Computed values

| Formula | Space group | Case | Theory | Remark | Result |
|---|---|---|---|---|---|
| the gas-phase dissociation InCp3 → InCp2 + Cp | - | - | r²SCAN-D4//ωB97X-D3(BJ) | not checked against measurements | BDE(0 K) 1.90 eV |
| TiN | Fm-3m | Ir migration by the interstitial mechanism | RPBE on r²SCAN geometries | not checked against measurements | migration energy for three-dimensional diffusion 0.55 eV; highest saddle-point energy along the Ir diffusion path relative to bulk Ir 10.63 eV |
| excess boron atom in a-TaN | - | in one cell, at the highest saddle of the easiest endless path, with nearby atoms N 2.02, N 2.09, Ta 2.14, Ta 2.20, Ta 2.21, Ta 2.36, Ta 2.43 Å away, without zero-point energy | PBEsol on rescaled r²SCAN geometries | not checked against measurements; a most stable site has a host atom moved to another place, and a lower one may have been missed; for H in metallic glasses such barriers are mostly above the measured ones; a learned potential made the glass | activation energy for diffusion Qd 2.95 eV |
| surface reaction SiCl₃I(a) → SiCl₃(a) + I(a) over NiSi(010) | - | - | non-spin-polarized r²SCAN+rVV10//rev-vdW-DF2 | the same calculation in rev-vdW-DF2 missed its lab check; these minima needn't be the lowest | forward barrier height from the neighbouring reactant-side minimum to the transition state 0.317 eV; ETS − E(local minimum just after the TS) 1.826 eV |
| anatase TiO₂(001) surface hydroxylated with 4.7 singly coordinated (terminal) OH per nm² | - | reaction O-H* + Zr(NMe2)4 → O-Zr(NMe2)3* + HNMe2 (first ligand exchange), surface cell area 1.28 nm² | rev-vdW-DF2//r²SCAN+rVV10 | not checked against measurements | reaction energy at the most stable site found, from separated reactants to separated products -1.54 eV |
| the reaction HCOOH* → HCOO* + H* on Ir(111) precovered with 7.8 Cl per nm² | - | 1.03 nm² cell | r²SCAN+rVV10//rev-vdW-DF2 | the same calculation in rev-vdW-DF2 missed its lab check on clean surfaces' barriers; the search may have missed a lower arrangement of the layer; it binds differently on the clean surface | change in apparent activation energy relative to the clean surface, both measured from the gas phase 1.15 eV |
| non-crystalline Ga-Zn oxide of metal composition Ga:Zn = 2:1 | - | O atom (bonded to 2 Ga and 1 Zn; 3.08 Å from the defect) at an O vacancy holding one H (charge +1; as H on metal; the missing O was bonded to 2 Ga and 1 Zn; nearest metals Ga at 1.9 Å, Zn at 2.0 Å, Ga at 2.5 Å, Ga at 2.5 Å and Zn at 3.5 Å) | DFT (r2SCAN) | such values missed their lab check; a learned potential made the glass; includes a lasting rearrangement of the glass | ¹⁷O C_Q 5.59 MHz; η (EFG) 0.24 |
| non-crystalline In-Zn oxide of metal composition In:Zn = 2:1 | - | Zn atom (bonded to 4 O at 1.93 to 2.01 Å), melt-quench model no. 5, without defects | DFT (r2SCAN) | such values missed their lab check; a learned potential made the glass; the sign means little, as η is near 1 | C_Q(⁶⁷Zn) -13.6 MHz; η (EFG) 0.94 |
| amorphous SiO2 with 4.1 OH per nm² | - | Zr atom (in C5H5Zr; bonded to 5 C, and to 3 O of the surface) of the adsorbed product of the step O-H* + (O)2Zr(C5H5)(NMe2)* → (O)3Zr(C5H5)* + HNMe2 (earlier: ZrCp(NMe2)3 binds at O-H and loses NMe2 as HNMe2, then the grafted group loses NMe2 as HNMe2 to another O-H), coverage 0.69 per nm² | r²SCAN ΔSCF on r²SCAN+rVV10 geometries | not checked against measurements; one small patch, and a learned potential made the glass; the surface is metastable, as it has a lower form; the product may have lower forms; less sure for a transition metal in a compound | Zr 3d5/2 core-level binding-energy shift relative to Zr bonded to 3 N and 5 C in gaseous ZrCp(NMe2)3 2.43 eV; initial-state part of the Zr 3d5/2 shift (relative to Zr bonded to 3 N and 5 C in gaseous ZrCp(NMe2)3) 2.57 eV; final-state (screening) part of the Zr 3d5/2 shift (relative to Zr bonded to 3 N and 5 C in gaseous ZrCp(NMe2)3) -0.14 eV |
| amorphous HfO2 with 6.7 OH per nm² | - | O atom (in C4H10O3P; bonded to P; accepting 2 H bonds from O) of reacted BuPO3H2 (split into C4H10O3P (on Hf) and H (on O)), coverage 0.42 per nm² | PBEsol ΔSCF on r²SCAN+rVV10 geometries | its lab check passed, but had no case like this; one small patch, and a learned potential made the glass; other products may be lower | O 1s core ionization energy (relative to the vacuum level of the surface with no adsorbate, calibrated using one experimental peak) 535.54 eV; ΔBE(O 1s) vs. the substrate peak 1.03 eV |
| splitting of chemisorbed SiFN(CH₃)₂ into adsorbed SiN(CH₃)₂ and a fluorine adatom on Si-terminated Mo₅Si₃(110) | - | - | RPBE//rev-vdW-DF2 | - | energy barrier for the surface reaction from the adsorbed initial state 0.67 eV |
| amorphous In-Ga oxide (In:Ga = 1:1) | - | H atom (neighbours Ga at 1.55 Å (which has 3 O), In at 1.95 Å (6 O); nearest O at 2.33 and 2.38 Å) at an O vacancy with one H 3.1 Å away (charge 0; as H on metal; the missing O was bonded to 1 In and 2 Ga; the metals nearest to the vacant site are Ga at 1.9 Å, Ga at 2.2 Å, In at 2.2 Å, Ga at 2.6 Å and Ga at 3.5 Å) | DFT (r2SCAN) | a learned potential made the glass; it may ionize in a larger cell; this form is never the stable one in HSE06 | atomic s spin population ρs in the PAW sphere 0.002 electrons |
| F⁻ attack on a ScF₂(H₂O)-OSc(OH)₂(H₂O) cluster representing Sc₂O₃ with Sc–O bond rupture in aqueous medium | - | 3 additional explicit water molecules, 1 M etchant, pathway in which the metal first binds the incoming group | LC-ωPBE-D3(BJ)/SMD//B3LYP-D4 | this method missed its lab check; the metal has fewer neighbors than in many solids, so may react far more easily than its film; the metal may hold too few waters; ωB97M-V's barriers on metals are below measured ones; forms with a further bridge, which can be much lower, were left out | decadic logarithm of the Eyring–Polanyi rate per bond in s⁻¹ at 25 °C with etchant at 1 mol dm⁻³ 4.4 |
| N_O defect in a-In-Ga-Zn-O with a cation ratio of In:Ga:Zn = 4:1:1 | - | Fermi energy set to the CBM, with respect to ½N₂ and ½O₂ | DFT (r2SCAN) | a learned potential made the glass; not checked against measurements, and a related check on crystals missed | root-mean-square deviation of the formation energy from its site average, charge +1 0.40 eV |
| abstraction reaction MoO₂Cl₂ + GeH₃ → MoO₂Cl + GeH₃Cl in the gas phase | - | - | transition-state theory with Eckart tunneling on PBE0-D3(BJ)//ωB97X-D3(BJ) | not checked against measurements; part of the path wasn't followed, so the barrier may be higher; overstated, as the saddle lies below the reactants | log10(k∞/cm³ molecule⁻¹ s⁻¹) at 100 °C -11.9; log10(k∞/cm³ molecule⁻¹ s⁻¹) at 200 °C -12.3; log10(k∞/cm³ molecule⁻¹ s⁻¹) at 300 °C -12.6; log10(k∞/cm³ molecule⁻¹ s⁻¹) at 400 °C -12.7 |
| Ce-doped tetragonal Hf₀.₅Zr₀.₅O₂ (P42/nmc) with 12.5% of the cation sites substituted | - | epitaxially strained to the (111) plane of the polar phase at +2% biaxial strain, in its own lowest-energy orientation, single Hf₁₄Zr₁₄Ce₄O₆₄ SQS | r²SCAN+rVV10 | the tetragonal cell is distorted, and is tetragonal only on average | average QTAIM atomic charge of Ce 2.42 e; average QTAIM atomic charge of Zr 2.69 e |
| amorphous InGaZnO4 with 6.9 OH per nm² | - | band of the C-C stretch of CH3 bonded to C (mixed with the O-C stretch of CH bonded to two C and O; the lower in wavenumber of 2 such; one mode per cell) at the reacting site after the step O-AlMe(OiPr)* + H2O → O-Al(OH)(OiPr)* + CH4 (earlier: AlMe2(OiPr) monomer binds at O-H and loses Me as CH4), 1.2 nm² cell | r²SCAN+rVV10 | not checked against measurements; one small patch, and a learned potential made the glass; the product may have lower forms | surface-normal component of the infrared intensity per cell 9.5 km/mol |
| transition state for diffusion of H into the Al-terminated γ-TiAl(110) surface | - | indices of the four-atom cell, 1.5 H atoms/nm², between its most stable site up to 2.15 Å deep and that 2.15 to 5 Å deep | rev-vdW-DF2 | - | lower of the two H vibrational frequencies perpendicular to the path (host atoms fixed) 1490 1/cm; higher of the two H vibrational frequencies perpendicular to the path (host atoms fixed) 1833 1/cm |
| hydroxylated α-Al2O3(0001), with 15.3 bridging OH per nm² | - | band of the O-H stretch of hydrogen-bonded OH bonded to two Al (the highest in wavenumber of 4 such; one mode per cell) at the reacting site after the step O-H* + (O)2HfCl2* → (O)3HfCl* + HCl (earlier: HfCl4 binds at O-H and loses Cl as HCl, then the grafted group loses Cl as HCl to another O-H), 1.4 nm² cell | DFT (PBEsol) | such values missed their lab check in r2SCAN+rVV10; the product may have lower forms | harmonic wavenumber 3660 1/cm |
| amorphous Ga-Zn oxide (Ga:Zn = 1:5) | - | O atom (neighbours Ga at 1.88 Å (which has 4 O), Zn at 1.95 Å (4 O), Zn at 1.99 Å (4 O), Zn at 2.01 Å (5 O)), defect-free, quenched sample 3, 1 eV broadening, energy scale calibrated to ZnO's measured peak | r²SCAN with half a core hole | such values missed their lab check; a learned potential made the glass | O K-edge onset energy (σ = 0.25 Mb) 532.53 eV; O K-edge absorption centroid position in the 528–548 eV window 539.50 eV; X-ray absorption peak energy Ep (O K edge, 1st of 4 peaks) 534.6 eV; O K-edge NEXAFS peak energy (2nd peak out of 4) 537.9 eV; E_peak (O K-edge absorption, peak 3 of 4) 540.1 eV; O K-edge XANES peak energy (peak 4 of 4) 544.3 eV |
| β-Si₃N₄(0001) covered with NH₂ (6.0 nm⁻²) and NH (6.0 nm⁻²) | - | band of the antisymmetric N-H stretch of weakly hydrogen-bonded NH2 bonded to Hf and Si (the higher in wavenumber of 2 such; one mode per cell) at the reacting site before the step N-HfCl(NH2)2* + NH3 → N-Hf(NH2)3* + HCl (earlier: HfCl4 binds at N-H and loses Cl as HCl, then NH3 replaces the grafted group's Cl with NH2, releasing HCl (twice)), 1.5 nm² supercell | r²SCAN+rVV10 | - | ⟨d⟩ of the stretching bonds 1.011 angstrom; Cartesian force constant of the bonded pair projected onto the bond axis 41.9 eV/Å²; hydrogen-bonding distance r(H···N) 2.42 angstrom |
| reaction Rh(CH2CHCHCH2)(Cp)* → Rh(CH2CHCCH2)(Cp)* + H* on Rh(111) precovered with 5.7 NH per nm² | - | 1.57 nm² surface supercell | harmonic transition-state theory on RPBE//rev-vdW-DF2 | may be too fast, as any rise to the separated fragments isn't counted | log10 of the reactive sticking coefficient at 300 °C, neglecting site blocking by the layer -31.6 |
| fluorinated bixbyite Y₂O₃(111) surface (3.1 bridging F/nm²) | - | C atom (in C5H7O2; bonded to 3 H and C; one of 2 alike) of reacted acetylacetone (enol) (split into C5H7O2 (on Y) and H (on O)), θ = 0.52 nm⁻² | r²SCAN ΔSCF on r²SCAN+rVV10 geometries | its lab check passed, but had no case like this; other products may be lower | C 1s core ionization energy (relative to the vacuum level of the surface with no adsorbate, calibrated using one experimental peak) 290.03 eV |
| hafnium zirconate (HfZrO₄) | No. 7 | substitutional lanthanum on the hafnium site adjacent to substitutional nitrogen on the oxygen site (La_{Hf}–N_{O}), polar orthorhombic phase, Hf and Zr in alternate (001) planes, charge +2, on the O site with 2 Hf at 2.12 to 2.24 Å and 2 Zr at 2.15 to 2.26 Å, atom: N with 2 O at 1.44 to 1.45 Å, 1 Hf at 2.13 Å, 1 Zr at 2.24 Å and 1 La at 2.77 Å, part of the defect | PBEsol ΔSCF on r²SCAN geometries | such values missed their lab check | N 1s core-level binding energy shift relative to substitutional N on the O site in charge state -1 5.94 eV |